Calculated properties

W$_2$Co$_{21}$B$_6$ in Fm$\bar{3}$m / r²SCAN / formation energy E$_f$ of the most favorable swap defect between two different elements: 1.09 eV
Cs2Te3 in Immm, elements: metals / r²SCAN+rVV10 / formation energy E$_f$ of the most favorable swap defect between two different elements: 1.88 eV
kyawthuite (BiSbO4) in C2/c / r²SCAN / formation energy E$_f$ of the most favorable swap defect between two different elements: 2.65 eV
Hg$_2$ZnTe$_3$ in Cc / r²SCAN / formation energy E$_f$ of the most favorable swap defect between two different elements: 0.05 eV
Ba$_3$InAs$_3$ in Pnma / r²SCAN+rVV10 / formation energy E$_f$ of the most favorable swap defect between two different elements: 2.55 eV
Mn$_2$ZnGa in P4/mmm / r²SCAN / formation energy E$_f$ of the most favorable swap defect between two different elements: 0.11 eV
Ba$_2$Mn$_2$As$_2$O in C2/m / r²SCAN (remark: another defect is cheaper) / formation energy E$_f$ of the most favorable swap defect between two different elements: 4.65 eV
AuBe5-type ZrNi$_5$ / r²SCAN / formation energy E$_f$ of the most favorable swap defect between two different elements: 2.25 eV